DFT results

At the r²SCAN+rVV10 level, Zr5Sb3 (P63/mcm, no. 193) shows an E_form of -0.80 eV/atom.
At the r2SCAN meta-GGA level, Mg2ScRuO6 (P-1) shows an E_form of -2.49 eV/atom.
At the r2SCAN meta-GGA level, RbSrSb (P4/nmm) shows an E_form of -0.96 eV/atom.
At the r²SCAN+U level, Li2V2O9S (Cm, no. 8) (no spin) shows an E_form of -2.14 eV/atom.
At the r²SCAN+rVV10 level, Ca2O3H2 (P-3m1, no. 164) shows an E_form of -2.37 eV/atom.
At the HSEsol level, Cs2LiBi (Cmcm) shows an E_form of -0.51 eV/atom.
According to r²SCAN+U, Li3Co2P3O11 (C2, no. 5) has an E_form of -2.29 eV/atom.
According to r2SCAN meta-GGA, MoLa2O6 (P-3m1, no. 164) has an E_form of -3.05 eV/atom.
According to r2SCAN meta-GGA, Os2Si3 (P-3m1, no. 164) has an E_form of -0.17 eV/atom. When Os2Si3 (Pbcn) is measured, the formation enthalpy is -49.5 kcal/mol, or -0.429 eV/atom (298 K).
At the r2SCAN meta-GGA level, PtIrMn (P4mm, no. 99) shows an E_form of -0.42 eV/atom.
At the r²SCAN+rVV10 level, RaBaPb (Pnma) shows an E_form of -0.66 eV/atom.
According to r²SCAN+rVV10, Mg2GeTeBr4 (R-3m, no. 166) has an E_form of -1.29 eV/atom.
According to r2SCAN meta-GGA, CoFe3B8 (Pm, no. 6) has an E_form of -0.10 eV/atom.
At the r2SCAN meta-GGA level, λ-Fe2W shows an E_form of 0.13 eV/atom.
According to HSE06 hybrid DFT, Zn2SiS4 (Fd-3m, no. 227) has an E_form of -0.61 eV/atom.
According to r2SCAN meta-GGA, U2As3Se (P4mm, no. 99) has an E_form of -1.09 eV/atom.
According to r2SCAN meta-GGA, r-BS (R-3m, no. 166) has an E_form of -0.48 eV/atom.
According to DFT (PBE), RuPu3 (Pnma, no. 62) has an E_form of 0.01 eV/atom.
According to r2SCAN meta-GGA, CaS2O6 (R-3m, no. 166) has an E_form of -1.91 eV/atom.
At the r2SCAN meta-GGA level, Cu2Rh (P-3m1, no. 164) shows an E_form of 0.04 eV/atom.
At the DFT (PBE) level, Cr2PtZn (P4/mmm) shows an E_form of -0.17 eV/atom.
At the DFT (PBE) level, BeHfN2 (P3m1) shows an E_form of -1.22 eV/atom.
At the r²SCAN+rVV10 level, CsTeO3 (R3m) shows an E_form of -1.29 eV/atom.
According to r2SCAN meta-GGA, Zr2Al (Cmmm) has an E_form of -0.36 eV/atom.